DFT results

LDA run on TiO2(B) (C2/m), (001) surface, 19.0 Å film (remark: doubtful: it includes the strain energy of another functional's geometry) finished: specific surface energy = 0.80 J m-2 [experiment: TiO2 (rutile, P42/mnm): mean surface energy 2.2 J/m² (surface enthalpy)]
r²SCAN run on monoclinic InCu₇O₄ (C2/m, No. 12), neutral V_Cu (site 4 of 4), 24 atoms per supercell finished: avg. 1NN radial relaxation around the defect (+ outward, − inward) = 0.088 Å, max. displacement of host atoms = 0.120 Å
r²SCAN run on tetragonal Hf₃Ge₂ (P4/mbm, No. 127), neutral V_Hf (6-fold site), 30 atoms per supercell finished: avg. 1NN radial relaxation around the defect (+ outward, − inward) = -0.052 Å, max. displacement of host atoms = 0.121 Å
r²SCAN run on D022 niobium trialuminide finished: DOS within ~0.4 eV of EF = 0.129 states/eV per atom
MEAM (force field) run on rock-salt titanium nitride, (001) surface, film thickness 16.8 Å finished: specific surface energy = 1.30 J m-2
GGA-PBE run on Al5InGa2Se8, sheet finished: ΔE_mix vs. isostructural 2D In₃GaSe₄ and 2D Al₃GaSe₄ = -5.595 meV per atom
LDA run on CdHgS2 (Pca21), (100) surface, 7.2 Å film finished: E_vac − E_VBM = 6.11 eV
GGA-PBEsol run on rhombohedral Al₂CTe (R3m, No. 160), (112̄0) surface, film thickness 12.7 Å finished: E_vac − E_VBM = 4.51 eV
r²SCAN run on triclinic B₃C₆PN₂ (P1, No. 1) finished: me* = 0.43 mₑ
r²SCAN run on 1T-TiSSe (P3m1, No. 156), sheet, 1 layer thick finished: calculated band gap = 0.00 eV
GGA-PBE run on monoclinic GeSiO₄ (P2/c, No. 13), (001) surface, film thickness 7.0 Å finished: specific surface energy = 1.32 J m-2
r²SCAN run on monoclinic Fe₃CoPdNi (Cm, No. 8), (010) surface, film thickness 7.2 Å finished: DOS within ~0.2 eV of EF = 0.758 states/eV per atom, spin polarisation in the vicinity of the Fermi level = -63.32 %, maximum site-projected spin moment = 3.159 μB
GGA-PBEsol run on orthorhombic CdZnSiO₄ (I2₁2₁2₁, No. 24), neutral V_Cd, 28-atom supercell, elemental reference states finished: formation enthalpy = 5.43 eV
GGA-PBEsol run on trigonal Zr₃CN₂ (P3̄m1, No. 164), (101̄0) surface, film thickness 5.6 Å finished: calculated band gap = 0.00 eV
PET-MAD-S 1.6+D3(BJ) (machine-learned potential) run on In2BAlN4 (I-4), (100) surface, 6.8 Å film finished: specific surface energy = 2.78 J m-2
GGA-PBEsol run on SnGeSSe (R3m) (remark: without LO-TO splitting) finished: top zone-centre optical mode = 204 cm-1